formula, symmetry, method, field gradient Vzz (Cs) [×10²¹ V/m²], field gradient Vzz (Na) [×10²¹ V/m²], field gradient Vzz (Ce) [×10²¹ V/m²], field gradient Vzz (F) [×10²¹ V/m²], field gradient's asymmetry (F)
Cs2NaCeF6, Fm-3m, r2SCAN+U, 0.00, 0.00, 0.00, 0.13, 0.00